Crystal  Symmetry  Case  Theory  Result
CoIr2Mo  Cmcm  Rh-on-Co substitution (Rh_Co), sublattice concentration 1/8  PBEsol  density of states within about 0.4 eV of the Fermi level 0.814 states/eV per atom
HgNa  Cmcm  -  LDA  density of states within about 0.2 eV of the Fermi level 0.366 states/eV per atom
TaHfS2Te2  P3m1  Br-on-Te substitution (Br_Te) (next to 3 Ta), dopant: Br, 25%  PBEsol  density of states within about 0.4 eV of the Fermi level 0.471 states/eV per atom
Sn6Ge5Si  P3m1  Ga-on-Sn substitution (Ga_Sn) (site 4 of 6), sublattice concentration 1/24  PBEsol  substitution energy -0.24 eV